crystal	method	result
Al(CH3CH(CH2)CH3)F2 fragment on the aluminum/Ru-terminated RuAl(110) surface	rev-vdW-DF2	vibrational zero-point energy change accompanying adsorption -0.04 eV; sum of net atomic Bader charges over the adsorbate 0.12 e; adsorption-induced work function change at a coverage of one adsorbate per 1.01 nm² 0.21 eV; largest harmonic frequency of the adsorbed species 3009 cm-1
HCHO at Al-terminated ZrAl3(110) (D0₂₃ phase)	rev-vdW-DF2	vibrational zero-point energy change accompanying adsorption 0.07 eV; sum of net atomic Bader charges over the adsorbate -1.48 e; adsorption-induced work function change at a coverage of one adsorbate per 1.47 nm² 0.30 eV; largest harmonic frequency of the adsorbed species 2905 cm-1
SiCl3F adsorbed on Ni/Si-terminated NiSi(010) (axes b < a < c)	rev-vdW-DF2	vibrational zero-point energy change accompanying adsorption 0.02 eV; sum of net atomic Bader charges over the adsorbate -0.05 e; adsorption-induced work function change at a coverage of one adsorbate per 1.16 nm² -0.02 eV; largest harmonic frequency of the adsorbed species 899 cm-1
CH3I(ads) on Ni2Al3(10-11) with Al termination	rev-vdW-DF2	vibrational zero-point energy change accompanying adsorption -0.01 eV; sum of net atomic Bader charges over the adsorbate -0.25 e; adsorption-induced work function change at a coverage of one adsorbate per 1.21 nm² -0.28 eV; largest harmonic frequency of the adsorbed species 3110 cm-1
C2H6 on θ-CuAl2(101), Al/Cu termination	rev-vdW-DF2	vibrational zero-point energy change accompanying adsorption 0.01 eV; sum of net atomic Bader charges over the adsorbate -0.05 e; adsorption-induced work function change at a coverage of one adsorbate per 1.41 nm² -0.07 eV; largest harmonic frequency of the adsorbed species 3008 cm-1